First-principles data

* TlBiS2 (R-3m), neutral Bi-on-Tl antisite, under +1.5% of biaxial strain in the (0001) plane, 28-atom cell: r2SCAN (remark: doubtful) net spin magnetization integrated over the cell 0.138 μB, largest local spin magnetic moment μ_spin 0.045 μB
* M'-yttrium tantalate (P2/c), neutral interstitial Li atom, 24-site supercell: RPBE (remark: doubtful) net spin magnetization integrated over the cell 1 μB
* CoRh2O4 (I41/amd), Sb substituting for Co, 1 in 4: LAK (remark: doubtful: the moment doesn't fit the electron count, so bands are partly filled on this k-mesh) net spin magnetization integrated over the cell 2.796 μB, largest local spin magnetic moment μ_spin 2.609 μB
* BiSb3Se4Te2, I substituting for Se (site 4 of 4) in a sheet, 1 in 8: HSE06 (remark: doubtful) net spin magnetization integrated over the cell 0.000 μB, largest local spin magnetic moment μ_spin 0.000 μB
* VNiSi (F-43m), Ti-for-vanadium substitution, 1 in every 8 substituted: PBE net spin magnetization integrated over the cell 6.317 μB, largest local spin magnetic moment μ_spin 1.171 μB
* ordered Ge2.5Si0.5N4 (R-3m), neutral Ge vacancy (6-fold site), 28-site supercell: PBE (remark: doubtful: the moment doesn't fit the electron count, so bands are partly filled on this k-mesh) net spin magnetization integrated over the cell 1 μB, largest local spin magnetic moment μ_spin 0.133 μB
* InAlN2 (P3m1), Hg substituting for Al (site 1 of 3), 1 in 9: revPBE (remark: doubtful: a missing or small moment may come from starting with too little spin, or none) net spin magnetization integrated over the cell 0.000 μB, largest local spin magnetic moment μ_spin 0.000 μB
* rutile magnesium fluoride (P42/mnm), Ag-for-Mg substitution, doped at 1 in 8, biaxially strained by +1.5% in the (001) plane: AM05 net spin magnetization integrated over the cell 1 μB, largest local spin magnetic moment μ_spin 0.559 μB